| formula | space group | system | theory | remark | result |
|---|---|---|---|---|---|
| rutile (TiO2) | - | Ru at the Ti position (RuTi), charge -1, spin 1/2, about D2h symmetry, nucleus: Ru with 6 O at 2.00 to 2.05 Å, part of the defect and with the most spin | HSE06 | not checked against measurements | quadrupole coupling eQVzz/h of ¹⁰¹Ru -143 MHz; field-gradient asymmetry η 0.46 |
| wurtzite AlN | P6_3mc | Ru at the Al position (RuAl), charge 0, spin 1/2, about C1 symmetry, nucleus: Ru with 4 N at 2.01 to 2.10 Å, part of the defect and with the most spin | DD-PBE0 on HSE06 geometries | not checked against measurements | quadrupole coupling eQVzz/h of ¹⁰¹Ru -132 MHz |
| 3C-SiC | F-43m | Ru on Si's site, 3C polytype, charge +1, spin 1/2, about D2d symmetry, nucleus: Ru with 4 C at 1.96 Å, part of the defect and with the most spin | DD-PBE0 on HSE06 geometries | not checked against measurements | quadrupole coupling eQVzz/h of ¹⁰¹Ru 163 MHz |